Computed values

crystal	symmetry	case	functional	remark	E_f [eV per atom]
Hf3Ta3W2C8	P2/m	-	PBEsol	-	-0.6
hexagonal W6Co3NiAl6 intermetallic	P-6, #174	-	SOGGA	doubtful: it includes the strain energy of another functional's geometry	0.0
BaPdNiZn	R3m	-	r2SCAN+rVV10	-	-0.3
tetragonal FeCoPt intermetallic	I4mm, #107	-	r2SCAN	doubtful: it includes the strain energy of another functional's geometry	-0.1
HfCrSi	Pnma	-	r2SCAN	-	-0.5
hexagonal scandium selenide (ScSe)	P-6m2, #187	-	PBEsol	-	-1.6
hexagonal Hf3Ti2In3 intermetallic	P6_3/mcm, #193	-	HSE06	-	-0.2
tetragonal titanium vanadium oxide (TiVO4)	I4_1md, #109	-	GAM	doubtful: it includes the strain energy of another functional's geometry	-2.2
tetragonal K2MnI5Cl	I4mm, #107	-	LDA	doubtful: it includes the strain energy of another functional's geometry	-1.1
monoclinic HfZr2Se3S3	Cm, #8	-	r2SCAN+D3(BJ)	-	-1.7
orthorhombic TiV5W6 intermetallic	Immm, #71	-	PET-OMAD-S (machine-learned potential)	-	-0.1
Ta2CdBr6	C2/m	-	r2SCAN+D3(BJ)	-	-1.0
monoclinic gold gallium antimonide (Au8Ga2Sb)	C2/m, #12	-	PET-OMAD-S (machine-learned potential)	-	-0.1
orthorhombic YLu2Sc3Pd6 intermetallic	Immm, #71	-	PET-MAD-S 1.6 (machine-learned potential)	-	-0.9
In2Al5GaSb2As6	Fmm2	-	PET-OMat-S (machine-learned potential)	-	-0.3
tetragonal Nb4Ir5 intermetallic	I4/mmm, #139	-	HSE06	doubtful: the cell's symmetry or starting geometry may have kept it from a lower structure	-0.6
tetragonal Sc5ZrRh4 intermetallic	P4/mmm, #123	-	LDA	doubtful: it includes the strain energy of another functional's geometry	-0.8
tetragonal GaGe2Bi	I-42d, #122	-	TM	doubtful: it includes the strain energy of another functional's geometry	0.2
trigonal vanadium hafnium sulfide (VHf2S6)	P-31m, #162	-	LDA	doubtful: it includes the strain energy of another functional's geometry	-1.6
cubic BaSrScTiO6	F-43m, #216	-	r2SCAN	-	-3.3
monoclinic Cd3S2O	Cc, #9	-	r2SCAN	-	-0.9
Ti3W	Cmcm	-	WC	doubtful: it includes the strain energy of another functional's geometry	0.0
Pt2Co5Cu	Cmmm	-	MACE-MPA-0 (machine-learned potential)	-	0.0
trigonal hafnium titanium selenide (HfTi2Se6)	P-31m, #162	two-dimensional structure, number of layers: 1	rVV10	-	-1.0